An In atom (bonded to 5 O; 3.20 Å from the defect) at an O vacancy (charge 0; the missing O was bonded to 2 Ga and 1 Zn; nearest metals In at 2.1 Å, Zn at 2.1 Å, Ga at 2.2 Å, Ga at 2.9 Å and In at 3.2 Å) in amorphous InGaZnO4 was studied in HSE06 on r2SCAN geometries (remark: such values missed their lab check, which had only other elements; a learned potential made the glass), where its ¹¹⁵In NMR quadrupolar coupling parameter C_Q equals 165 MHz. an adlayer of acac on Al/Sc-terminated Al3Sc(111) (2.03 nm² cell, acac: acetylacetonate) was studied in RPBE//rev-vdW-DF2 (remark: not checked against measurements; the surface itself rearranges; at best metastable in rev-vdW-DF2; may be far too high, as forms that rebuild the surface were set aside), where its mean formation energy per adsorbate at 4.4 per nm², referenced to CH4(g), H2O(g) and H2(g) equals 7.01 eV.